Calculated properties

monoclinic Pb3HgSn2S6 in C2/m by DFT-r2SCAN (remark: doubtful: it includes the strain energy of another functional's geometry) → enthalpy of formation -0.48 eV atom⁻¹